First-principles data

PBEsol gives CaMgSn6 (P4/mmm, tetragonal) an electronic density of states near the Fermi level (within about 0.4 eV) of 0.460 states/eV per atom.